Within PBE, CsRbZrCl6 [F-43m] is found to have an a-axis lattice constant of 10.60 Å, a density of 2.910 g/cm^3 and a nearest-neighbor distance averaged over all atoms of 2.766 Å. Zn8S5Se3 [P3m1] (uniaxial strain ε = -2% along [1-100]) was studied in r2SCAN, where its average Poisson strain equals 0.594 %. Within PBE, MgHf2Ti [Pmm2] is found to have a N(E) within ~0.4 eV of EF of 1.144 states/eV per atom. Within PBE, MgCu4O5 [R-3m] is found to have a formation energy of -0.86 eV per atom.